Calculated properties

With r²SCAN, we obtain for RbKNa2Se2 (space group P4mm) a V/N of 30.0 Å³ per atom. Calculations on CsRbK4Te2H2 (space group I4/mmm) with r²SCAN yield a V/N of 33.5 Å³ per atom. With WC, we obtain for Ag2Ga2SeSTe2 (space group C2) a V/N of 26.2 Å³ per atom. Calculations on La2YFe3Si6 (space group C2/m) with r²SCAN yield a V/N of 17.5 Å³ per atom.